Calculations on ruthenium monosulfide (P4/nmm, tetragonal) with r²SCAN+rVV10 yield an absorption cross section per unit volume of a small sphere in water from 400 to 700 nm of 9.6 μm²/μm³ and an absorption cross section per unit volume of a small sphere in water from 700 to 1350 nm of 3.7 μm²/μm³.
Calculations on YPd4Sn3 (Pm, monoclinic) with r²SCAN yield a number of electrons in occupied 5p states per Sn atom of 2.6 and a mean energy of the filled tin 5p states measured from the Fermi level of -3.41 eV.
With r²SCAN, we obtain for Ag6Ga5Al (C2/m, monoclinic) a number of electrons in occupied 3p states per Al atom of 2.2 and a mean energy of the filled aluminum 3p states measured from the Fermi level of -4.08 eV.
With r²SCAN, we obtain for KY2OsO6 (P21/c, monoclinic) a distance between the nearest osmium and oxygen atoms of 1.93 Å, a distance between the nearest yttrium and oxygen atoms of 2.21 Å and a distance between the nearest potassium and oxygen atoms of 2.39 Å.
Calculations on Fe2SbBr8 (C2/m, monoclinic) with HSE06 yield a magnitude of the largest Fe magnetic moment within atomic spheres of 3.63 Bohr magnetons and a magnitude of the largest Br magnetic moment within atomic spheres of 0.12 Bohr magnetons.
With r²SCAN, we obtain for Ca3Zn(SeO3)4 (I41/a, tetragonal) a VB1–VB2 splitting of 0.00 eV.
Calculations on Fe3Ni4 (I4/mmm, tetragonal) with r²SCAN yield an average Bader charge of Fe of 0.32 e and an average Bader charge of Ni of -0.24 e.
With r²SCAN, we obtain for Rh4Sn5 (Fmmm, orthorhombic) an unscreened plasma frequency of 3.22 eV, a root-mean-square Fermi velocity of 4.88 ×10⁵ m/s, a ρ·λ of 25.0 ×10⁻¹⁶ Ω m², a minimum plasma frequency of 2.61 eV, a largest principal value of ωp of 4.12 eV and a figure of merit ρλ along the optimal transport axis of 16.6 ×10⁻¹⁶ Ω m².